SnSi5Ge6 [Pm], -1.6% uniaxial strain along [100] by DFT-PBE → E_strain 2.435 meV atom⁻¹, uniaxial tensile stress (negative in compression) -2.028 GPa
Sr2HfTiO6 [C2/m], on the lattice of Sr2HfSnO6 by DFT-r2SCAN (remark: doubtful) → electron band mass 0.82 m_0